Zn2YGe (P4/mmm, no. 123), ε_biax = +1.6% in the (001) plane by PET-OMAD-S (machine-learned potential) => E(ε) − E(0) 4.584 meV per atom, mean in-plane stress (negative in compression) 2.454 GPa
ferroelectric NbLiO3 (R3c, no. 161), ε_biax = -1% in the (11-20) plane by N12 => E(ε) − E(0) 1.979 meV per atom, mean in-plane stress (negative in compression) -2.555 GPa
pyrite-type PbO2 (Pa-3), +4.5% shear strain between [110] and [001] by DFT (PBEsol) => E(ε) − E(0) 5.541 meV per atom, shear component of the stress tensor 3.043 GPa
Sn2Ni2ScLa (P-3m1, no. 164), strained +2.25% in shear between [11-20] and [0001] by MACE-MPA-0 (machine-learned potential) => E(ε) − E(0) 1.320 meV per atom, shear component of the stress tensor 0.886 GPa